Simulation summary

- Cs2Sb (space group Pnma): revPBE0 theoretical largest energy gap near the Fermi level 1.538 eV, theoretical gap between the highest occupied and lowest unoccupied levels 1.538 eV
- LaBiO3 (space group P21/c), (010) surface, 12.7 Å film: PBEsol (remark: doubtful: the cells may differ in a second way, such as a distortion that only some of them made, so their differences needn't come from the stated change) ionisation energy 4.86 eV
- ZnCu5Au4 (110) surface (space group C2/m), film thickness 11.2 Å: r²SCAN+SOC electron work function 4.75 eV
- Cs3Rb2CuSb2 (space group R-3m), (10-10) surface, 9.0 Å film: HISS E_vac − E_CBM 1.39 eV
- In3Ga3AlAs7 (space group P1), neutral As vacancy (site 4 of 7), 28-atom cell, from the pure elements: HSE06 (remark: doubtful: it includes the strain energy of another functional's geometry) formation enthalpy 3.27 eV
- α-V2O5 (space group Pmmn), H substituting for O (1-fold site), 1 in 20: PBEsol (remark: doubtful: the moment doesn't fit the electron count, so bands are partly filled on this k-mesh) total spin moment ms of the cell 0.879 μ_B, highest spin magnetic moment among all atomic sites 0.169 μ_B
- Zn3CoTe4O12 (space group P-1): r²SCAN+rVV10 formation energy from the elements -1.28 eV atom⁻¹
- Ni2Cu2Ca3As4 (space group P-3m1), neutral copper-site vacancy, 33-atom cell, chemical potentials of the pure elements: PET-OMat-S (machine-learned potential) formation enthalpy 0.33 eV